At the DFT-PBE level, EuHfO3 in R-3c shows a maximum on-site magnetic moment of 6.66 μB, a μ_0M_s of 0.00 T and a magnetic energy difference ΔE = E_other − E_FM (lowest-energy other order) of -1 meV per magnetic atom. According to DFT-r2SCAN, AgMn2Te4 in Fd-3m has a maximum on-site magnetic moment of 3.96 μB, a μ_0M_s of 0.42 T, an abs(P(E_F)) of 82 % and a magnetic energy difference ΔE = E_other − E_FM (lowest-energy other order) of 66 meV per magnetic atom. According to r2SCAN+rVV10, Rb3TiCl4F2 in I4/mmm has a maximum on-site magnetic moment of 0.63 μB, a μ_0M_s of 0.00 T and a magnetic energy difference ΔE = E_other − E_FM (lowest-energy other order) of -1 meV per magnetic atom. At the r2SCAN+U level, Ca2V3O7 in P1 shows a maximum on-site magnetic moment of 1.48 μB, a μ_0M_s of 0.39 T and a magnetic energy difference ΔE = E_other − E_FM (lowest-energy other order) of 7 meV per magnetic atom. At the r2SCAN+rVV10 level, MgMnSe2 in I-42d shows a maximum on-site magnetic moment of 4.25 μB, a μ_0M_s of 0.00 T and a magnetic energy difference ΔE = E_other − E_FM (lowest-energy other order) of -78 meV per magnetic atom. At the DFT-r2SCAN level, Co3Ni4H3 in R3 shows a maximum on-site magnetic moment of 1.86 μB, a μ_0M_s of 1.06 T, an abs(P(E_F)) of 55 % and a magnetic energy difference ΔE = E_other − E_FM (lowest-energy other order) of 87 meV per magnetic atom. According to r2SCAN+U+rVV10, Rb2NaCrF5 in I4/mmm has a maximum on-site magnetic moment of 2.94 μB, a μ_0M_s of 0.00 T and a magnetic energy difference ΔE = E_other − E_FM (lowest-energy other order) of -77 meV per magnetic atom. At the DFT-r2SCAN level, AgOsF6 in P42/mcm (remark: the magnetic order is undecided) shows a maximum on-site magnetic moment of 1.41 μB, a μ_0M_s of 0.31 T and a magnetic energy difference ΔE = E_other − E_FM (lowest-energy other order) of 0.0 meV per magnetic atom. At the DFT-r2SCAN level, Cs2Ni(PO4)(OH) in Cc (remark: the magnetic order is undecided) shows a maximum on-site magnetic moment of 1.63 μB, a μ_0M_s of 0.13 T and a magnetic energy difference ΔE = E_other − E_FM (lowest-energy other order) of 0.0 meV per magnetic atom. According to DFT-r2SCAN, Co3GaGe2 in P6/mmm has a maximum on-site magnetic moment of 0.92 μB, a μ_0M_s of 0.00 T, an abs(P(E_F)) of 0.0 % and a magnetic energy difference ΔE = E_other − E_FM (lowest-energy other order) of -18 meV per magnetic atom. At the r2SCAN+U level, NaVF3 in R-3 shows a maximum on-site magnetic moment of 2.28 μB, a μ_0M_s of 0.00 T and a magnetic energy difference ΔE = E_other − E_FM (lowest-energy other order) of -22 meV per magnetic atom. According to DFT-r2SCAN, TiMn2Ni4Al in P4/mmm has a maximum on-site magnetic moment of 3.69 μB, a μ_0M_s of 1.10 T, an abs(P(E_F)) of 22 % and a magnetic energy difference ΔE = E_other − E_FM (lowest-energy other order) of 27.7 meV per magnetic atom.